{"compound": "a-InGaO (In:Ga = 1:2)", "system": "O atom (bonded to 2 In and 1 Ga; 2.57 Å from the defect) at an O vacancy holding one H (charge +1; as H on metal; the missing O was bonded to 1 In and 3 Ga; nearest metals Ga at 1.9 Å, Ga at 1.9 Å, Ga at 2.2 Å, In at 2.3 Å and Ga at 3.4 Å)", "method": "r2SCAN", "remark": "not checked against measurements; a learned potential made the glass; without the cell's charged background, about 0.2 eV higher per unit of positive charge; with the core hole its sign may differ", "initial-state oxygen 1s core-electron binding energy minus its mean value in the film without defects [eV]": 0.01, "defect-induced initial-state shift in the O 1s binding energy of the same atom [eV]": 0.42}
{"compound": "C substituting for O, with H added, near the a-HfO₂/a-In₃GaZn₂O₈ interface", "system": "depth in a-In₃GaZn₂O₈ = 0.5 Å, relative to interface 1", "method": "HSE06", "remark": "one site in one model; shallow levels aren't counted; the passivant doesn't stay bonded at the defect; the defect moves or rebonds away from this site", "charge state stable throughout the band gap of amorphous In₃GaZn₂O₈ [e]": 7}